Calculated properties

In4Se3 in R-3m (on the lattice of Bi4Se3) was studied in rev-vdW-DF2, where its density of electronic states g(E) within roughly 0.2 eV on either side of the Fermi level equals 0.439 states/eV per atom. Within r2SCAN, monoclinic Mg2Cd2SeTe3 in C2 is found to have a theoretical E_gap of 1.97 eV.